DFT results

When Sn3Au3Ag (space group R-3, rhombohedral) is calculated with r2SCAN, the D(EF) with spin-orbit interaction is 0.33 per eV per atom.
We ran r2SCAN on InPd4Sr (space group F-43m, cubic) and found that its imaginary part of the interband dielectric function at 0.5 eV is 18, its imaginary part of the interband dielectric function at 0.75 eV is 34, its imaginary part of the interband dielectric function at 1 eV is 57, its imaginary part of the interband dielectric function at 1.25 eV is 41, its imaginary part of the interband dielectric function at 1.5 eV is 30 and its imaginary part of the interband dielectric function at 2 eV is 21.
We ran r2SCAN on Mn2CeSi2 (space group I4/mmm, tetragonal) and found that its CIELAB lightness L* is 75, its CIELAB a* (+ red, − green) is 0.00, its b* value is 3 and its CIELAB chroma is 3.
We ran r2SCAN on the Mössbauer hyperfine parameters of 99Ru in ordered Sr1.5Ca1.5Ru2O7 (space group P1, triclinic) and found that its average Mössbauer isomer shift (IS) referenced to ruthenium metal is -0.30 mm/s.
When BiLaSe3 (space group P21/m, monoclinic) is calculated with r2SCAN+rVV10, the volume per atom is 29.2 A^3/atom.
We ran r2SCAN on Y2Pt2In3 (space group C2/m) and found that its imaginary part of the interband dielectric function at 3 eV is 9.9 and its imaginary part of the interband dielectric function at 5 eV is 7.5.
When Sn4InAu3Sr2 (space group P-4m2, tetragonal) is calculated with r2SCAN, the NN Au–Sn separation is 2.67 Å, the NN In–Sn separation is 2.87 Å and the NN Sr–Au separation is 3.53 Å.
When OsC4O4Cl2 (space group C2/c) is calculated with r2SCAN+rVV10, the calculated Eg (direct) is 3.26 eV and the calculated band gap with SOC is 3.19 eV.
We ran r2SCAN on ordered Ta0.2Nb0.8Mn (space group P4/mmm, tetragonal) and found that its reflectivity at 450 nm is 62 %, its reflectivity at 550 nm is 63 %, its reflectivity at 633 nm is 62 % and its reflectivity at 650 nm is 61 %.
When Pd2Si3 (space group P63/mmc) is calculated with r2SCAN, the reflectivity at 450 nm is 46 %, the reflectivity at 550 nm is 44 %, the reflectivity at 633 nm is 49 % and the reflectivity at 650 nm is 49 %.
We ran r2SCAN on Ga3MnNb2 (space group R-3m, rhombohedral) and found that its largest local spin moment inside an integration sphere is 3.18 μ_B.
When ScBeCsTe3 (space group Cmcm, orthorhombic) is calculated with r2SCAN+rVV10, the density of states effective mass for electrons is 1.5 m_e, the conduction-band effective DOS at room temperature is 4.7e+19 cm⁻³, the energy distance from the lowest conduction band to the next is 0.10 eV, the hole mass is 0.38 m_e, the m*_DOS,h is 0.71 m_e and the valence band effective density of states Nv at room temperature is 1.5e+19 cm⁻³.